| compound | symmetry | case | method | remark | relative enthalpy ΔH vs. the Pnma polymorph [meV atom⁻¹] |
|---|---|---|---|---|---|
| MoCoGe | P63mc | at 6 GPa | LDA | doubtful: it includes the strain energy of another functional's geometry | 84.64 |